Simulation summary

r2SCAN predicts that Ta8Ag3Au (P1) has a mass density of 15.24 g/cm^3, a mean nearest-neighbor separation of 2.762 Å, a cell length a of 5.490 Å, a lattice constant b of 6.803 Å, a c of 7.126 Å and a mean nearest-neighbour (NN) distance of gold for a coordination number of 14 of 3.063 Å.

r2SCAN+D3(BJ)-ATM predicts that a neutral palladium-site vacancy (V_Pd) (site 1 of 3) in Pd5CuSn2 (Pbam) (32-atom host supercell, chemical potentials taken from the elemental phases) has a formation enthalpy of 1.27 eV.